Computed values

PBEsol gives Ag₄Zn₄InGa₃ [P3m1] an average DOS within approximately ±0.4 eV of the Fermi level of 0.333 states/eV per atom and a max. Γ phonon freq. (computed cell) of 189.2 cm-1. r2SCAN gives a neutral In-on-Pd antisite in HfPd₄In₃ [I4/mmm] (32-atom cell) an average DOS within approximately ±0.4 eV of the Fermi level of 0.326 states/eV per atom.